Calculated properties

| crystal | system | functional | remark | solution energy relative to a free K atom [eV] |
|---|---|---|---|---|
| interstitial K in amorphous Al3O3N | charge +1, Fermi level at mid-gap, mean over cells' lowest sites | HSE06 on r2SCAN geometries | not checked against measurements; a learned potential made the glass; the glass settled further in some cells | -0.86 |